First-principles data

r²SCAN predicts that orthorhombic Si3 Tc2 Zn1 (Amm2) has an atomic volume of 13.0 A^3/atom.